Simulation summary

At the HSE06 on r2SCAN geometries level, an O atom (neighbours Ga at 1.84 Å (which has 3 O), Zn at 1.97 Å (4 O), In at 2.07 Å (5 O); 2.83 Å from the defect) at an O vacancy (charge +1; the missing O was bonded to 1 In, 1 Ga and 1 Zn; nearest metals Ga at 1.6 Å, Zn at 2.4 Å, In at 3.3 Å, Zn at 3.3 Å and Zn at 3.4 Å) in low-density a-InGaZnO4 model with ρ = 5.24 g·cm⁻³ (remark: a learned potential made the glass; this form is never the stable one in HSE06) shows an integrated s spin density within the atom's PAW sphere of 0.006 electrons and an on-site p spin magnetisation within the PAW radius of 0.060 electrons.